| Formula | Space group | System | Theory | Total energy per atom referenced to zero strain [meV atom⁻¹] | Mean biaxial stress (tension positive) [GPa] |
|---|---|---|---|---|---|
| WMoS2Se2 | P-6m2 | +3.6% biaxial strain in the (0001) plane | MACE-MPA-0+D3(BJ) (machine-learned potential) | 39.14 | 8.294 |